Calculations on lithium diselenide (Li2Se2) (R-3m, rhombohedral) with r2SCAN+D4 yield a magnetization M of 0.00 μB/atom.
Calculations on SnCa4Te5 (C2/m, monoclinic) with r2SCAN+rVV10 yield a magnetization M of 0.00 μB/atom.
With r2SCAN meta-GGA, we obtain for ordered Ga0.5Al1.5Se3 (P3, trigonal) a magnetization M of 0.00 μB/atom.
With DFT-LDA, we obtain for LaSn3 (Cmcm) a magnetization M of 0.00 μB/atom.
With r2SCAN meta-GGA, we obtain for Bi2Y5O6F9 (C2, monoclinic) a magnetization M of 0.00 μB/atom.
Calculations on Ta7Cu3O19 (P63/m, hexagonal) with r2SCAN meta-GGA yield a magnetization M of 0.00 μB/atom.
With r2SCAN+rVV10, we obtain for ordered In0.5Ga0.5N (Pna21, orthorhombic) a magnetization M of 0.00 μB/atom.
With r2SCAN meta-GGA, we obtain for GaNi4Hf4Ge2Sb (I-42m, tetragonal) a magnetization M of 0.00 μB/atom.